Calculated properties

| Crystal | Symmetry | System | Theory | Remark | Result | experimental value |
|---|---|---|---|---|---|---|
| gaseous InH2F⁻ | - | doublet, anion of: fluorodihydridoindium | ωB97X-D3(BJ) | - | zero-point energy 0.315 eV | - |
| OSG (SiCOH) with one methyl group per Si atom (modeled as Si22C22O33H66) | - | reaction Si-CH3 + NH3 → Si-NH2 + CH4 of one molecule with one Si-CH3 bond, attack at the Si of one SiO3C1 unit, 1.84 Å bond taken as typical, leaving C attached to 3 H and 1 Si at 109°, 111° and 113° to this bond | r2SCAN+rVV10 | the glass is a bond-switching model; other bonds change too | ΔE_ZPE (free gas + empty glass → pre-reactive complex) 0.16 eV | - |
| adsorbate-free Ru(0001) | - | C atom (bonded to 2 H and 2 C) of intact adsorbed Si(nPr)Cl3, surface coverage 0.99 nm⁻² | r2SCAN ΔSCF on r2SCAN+rVV10 geometries | its lab check passed, but had no case like this; at best metastable, as a reacted form is lower | C 1s core-electron binding energy (CEBE) from EF on a scale anchored to one measured line 285.03 eV | - |
| gas-phase reaction Sc(NiPr2)3 → ScH(NiPr2)2 + iPrN=CMe2 | - | - | PBE0-D3(BJ) | - | magnitude of the imaginary vibrational frequency at the first-order saddle point 142 cm^-1; r‡(C···H), breaking 2.153 Å; r‡(Sc···N), breaking 2.275 Å; d(Sc-H) of the forming bond in the transition state 1.914 Å | - |
| Si0.5Ge0.5(100)-(2×1), with one H on each dimer atom, then modified (H replaced by F: 3.3 per nm²) | - | recoil ejection of F from the surface, T = 0 K, cell area A = 1.22 nm², outward recoil ⊥ surface, outermost F bound to 1 surface Si | r2SCAN+rVV10 on r2SCAN geometries | not checked against measurements | unrelaxed removal energy of neutral F (all atoms fixed) 5.87 eV | - |
| a free-standing (110) film of 12 cation layers cut from rock salt (Fm-3m) GaN | - | bare | r2SCAN+rVV10 | not checked against measurements; it may have no barrier to the lower form; only metastable; the k-mesh can miss a band edge | two-surface average ionization energy (IE) 5.54 eV; depth of the conduction band minimum below the vacuum level, averaged over both faces 4.04 eV; computed VBM–CBM gap (counting any surface states) 1.50 eV | - |
| the reaction IrCl(CO)3* + AlH3* → Ir(CO)3* + AlH3Cl* on Al/Ir-terminated IrAl(110) | - | - | harmonic transition-state theory on optB88-vdW//rev-vdW-DF2 | the same calculation in rev-vdW-DF2 missed its lab check on barriers; a bond is so stretched that an adsorbate may be little more than its pieces; the path may rise further; the barrier may be far too high, as the path may not begin at the reactant's lowest pose; only an estimate, as no saddle converged | log₁₀(k1/s⁻¹), forward step, per site with θ = 1 for each adsorbed reactant, T = 200 °C 1.5; log₁₀(k1/s⁻¹), forward step, per site with θ = 1 for each adsorbed reactant, T = 300 °C 3.4; log₁₀(k1/s⁻¹), forward step, per site with θ = 1 for each adsorbed reactant, T = 400 °C 4.7; log10 kb (s⁻¹ per site, unit coverages) at 300 °C -6.7 | - |
| thermal ALD of TaSi2 on Si-terminated TaSi2(10-12) from Ta(N(CH3)2)5, then Si3H8 | - | doses: 10 Pa for 2 s then 100 Pa for 10 s, with 5 s purges | a mean-field microkinetic model on rev-vdW-DF2 (worse than guessing on published processes) | this model missed its lab check; the model has no sink for the precursor's carbon, so any that stays limits growth; saturation is unsure, as dense layers rebuild the surface; no growth of TaSi2, with solid Si3N4 favoured; that may be false, as this functional puts deposition too far uphill | net Si GPC at 100 °C 0.00 atoms/nm²; net Ta GPC at 100 °C 0.00 atoms/nm² | - |
| C | Fd-3m | interstitial Au | DFT (r2SCAN) | the guest may have taken a host atom's site; this charge state isn't settled | Q_Bader(Au), q = +1 0.61 e; Q_Bader(Au), q = -1 0.53 e | - |
| a-InGaZnO (In:Ga:Zn = 2:3:1) with one O atom replaced by F | - | at an O position whose bonds measured 1.86 and 1.87 Å to Ga and 2.30 Å to In before the defect was introduced | HISS | a learned potential made the glass; not checked against measurements; one site in one model | energy of reaction of ½F2 with the oxygen vacancy of charge 0 to give a filled site of charge +1 (Fermi level at the bottom of the conduction band, negative if energetically favourable) -4.40 eV; energy of reaction of ½F2 with the oxygen vacancy of charge +2 to give a filled site of charge +1 (Fermi level at the bottom of the conduction band, negative if energetically favourable) -5.36 eV | - |
| F-substituted SnO2 (P42/mnm, O-site dopant fraction x = 3.12%, N_F = 1.7×10²¹ cm⁻³) | - | periodic neutral impurities, r2SCAN lattice of the undoped host, spin-orbit coupling neglected | TASK on r2SCAN geometries | not checked against measurements | change in VBM energy due to doping, with the host atom cores as reference -0.076 eV; unfolded spectral weight of the valence band maximum 95 %; projection of the VBM state onto F 0.2 %; EC(doped) − EC(undoped) with the host cores aligned -0.168 eV; band-unfolding weight of the CBM state 99 %; F character at the bottom of the conduction band 0.7 % | - |
| TS2 structure for aqueous-phase Si–O scission of Si(OH)3-OSi(OH)F2 (a molecular model of SiO2) by the OH⁻ anion | - | 3 further explicit waters, etchant at 1 mol/L, associative path; at this point: Si-O breaks | B3LYP-D4/C-PCM | - | Si(central)–O(leaving) bond length 2.258 Å; imaginary frequency magnitude 174 cm^-1 | - |
| amorphous indium gallium oxide (1:1 In:Ga) with one O replaced by F | - | O site originally coordinated by Ga (1.83 Å) and two In (2.11, 2.16 Å), EF at the CBM, referenced to ½F2 and ½O2 | DFT (r2SCAN) | a learned potential made the glass; not checked against measurements; one site in one model | defect formation energy, q = +1 -0.72 eV | - |
| beta-Ga2O3 | - | As at the O position, O site type: 3 × Ga at mean 1.91 Å, spin polarization 1 μB at q = 0 and 0 μB at q = -1 | DD-r2SCAN | one charge is never the lowest (negative U); the host also self-traps holes; such values missed their lab check | vertical emission energy for radiative hole capture at charge state -1 2.56 eV; vertical optical ionization energy, hole to the valence band, initial charge state 0 4.85 eV | - |
| WSi2 | No. 139 | (1 0 3) face, C11b structure, 16.2 Å thick slab, relaxed (1×1) surface cell, cleaved at an interlayer spacing of 2.00 Å, mixed W–Si termination on both surfaces | DFT (r2SCAN) | - | E_vac − EF 4.56 eV | WSi2 (I4/mmm): work function = 4.7 eV (approximate mid-value of reported values) |
| clean α-Al2O3(0001) | - | C atom (in C5H7O2; bonded to 3 H and C; one of 2 alike) of reacted acetylacetone (enol) (split into C5H7O2 (on Al) and H (on O)), surface coverage 0.73 nm⁻² | PBEsol ΔSCF on r2SCAN+rVV10 geometries | not checked against measurements; other products may be lower | C 1s BE shift from Hacac vapor (reference atom: C bonded to 3 H and C, heavy-neighbor distance 1.50 Å) -0.56 eV | - |
| TiCl2* + H* → TiCl* + HCl* on Si-terminated C54-TiSi2(111) | - | - | rev-vdW-DF2 | this method puts whole depositions too far uphill | reaction energy with each species adsorbed separately 1.22 eV | - |
| heavily B-doped 4H-SiC (P6_3mc) with 2.08% substitution on the C sublattice (1.0×10²¹ cm⁻³) | - | neutral impurity under periodic boundary conditions, cubic-like (k) site surrounded by 4 Si, site-symmetry group 3m, cell held at the undoped r2SCAN lattice, without spin-orbit coupling | LAK on r2SCAN geometries | not checked against measurements; another form is close in energy, and other methods may prefer it | retained spectral weight (unfolded band, Fermi surface) 59 %; projection of the band onto B atoms at the Fermi surface 14 %; projected weight of the undoped band on the atom to be replaced, at the Fermi surface 1.5 % | - |
| adsorbate-free W(110) | - | C atom (in C2H5; bonded to 2 H and C, and to 3 W of the surface) of reacted EtI (split into C2H5 (on W) and I (on W)), surface coverage 0.88 nm⁻² | PBEsol ΔSCF on r2SCAN+rVV10 geometries | its lab check passed, but had no case like this; other products may be lower | C 1s core-electron binding energy (CEBE) from EF on a scale anchored to one measured line 285.06 eV | - |
| hydroxylated monoclinic HfO2(-111), with 2.3 terminal OH and 2.3 bridging OH per nm² | - | band of the O-H stretch of OH bonded to Hf (one mode per cell) at the reacting site before the step O-H* + WF6 → O-WF5* + HF, 1.3 nm² cell | DFT (PBEsol) | - | bond length averaged over the stretching bonds 0.972 Å | - |
| the reaction HI* → H* + I* on Al-terminated θ-CuAl2(001) precovered with 13.7 O per nm² | - | 1.46 nm² cell | rev-vdW-DF2 | this method missed its lab check on clean surfaces' barriers; the layer has a lower arrangement that the search missed; the barrier may be far too high, as the path may not begin at the reactant's lowest pose; the saddle has no imaginary mode on a rigid slab; the surface itself rearranges; counts from the reactant's rearranged layer; the top may be too high, as its layer is in a higher form than the reactant's; may include a further rebuilding of the surface; the saddle is mainly another motion than the bond's breaking; it binds differently on the clean surface | ΔΔE_TS (covered − clean, each vs. gas phase) 1.31 eV | - |
| Ruddlesden-Popper Sr3Ti2O7 | - | (001) film at -2% biaxial strain, space group Ccce, the ideal Ruddlesden-Popper cell's axes a ≤ b | DFT (PBEsol) | the same calculation in r2SCAN+rVV10 missed its lab check; r2SCAN+rVV10 missed a lab check of how strain shifts anatase's soft mode | soft-mode frequency along the a axis 120 cm^-1; wavenumber of the soft transverse optical phonon polarised along b 120 cm^-1; soft-mode frequency (E ∥ c) 199 cm^-1; relative contribution of the soft mode to the lattice dielectric constant along a 0.12; Δε_soft/ε_ion along b 0.12; c-axis soft-mode contribution normalized to the c-axis ionic dielectric constant 0.39 | - |
| amorphous layers of HfO2 and SiO2 between TiN(001) contacts with 1.7 × 10¹⁴ cm⁻² of additional oxygen | - | N atom (bonded to 1 Al at 2.02 Å, 4 Ti at 2.14 to 2.23 Å and 1 Hf at 2.33 Å; bonded to the added Al; in the electrode's outer plane against the amorphous HfO2) at Al on Ti's site (in the electrode's outer plane against the amorphous HfO2) in a stack | PBEsol ΔSCF on r2SCAN geometries | atoms' shifts narrowly missed their lab check; one small model of the interface | BE(N 1s) from the Fermi level after calibration against a single measured line 397.14 eV; N 1s core-level shift relative to the mean binding energy inside the defect-free electrode -0.26 eV; N 1s initial-state shift with respect to the average binding energy in the electrode interior of the defect-free stack -0.38 eV; N 1s BE shift due to core-hole screening, relative to the mean line inside the electrode with the defect absent 0.12 eV | - |
| Si DB backed by three Si atoms near the Si(001)/HfO2 interface | - | 0.7 Å into the Si from interface 2, the lower (001) face of Si against HfO2, total charge 0, reaction: Si-H → bare Si + H in a nearby bond | HISS | one path at one site in one model; the same calculation in HSE06 missed its lab check | ETS − EIS 2.10 eV | - |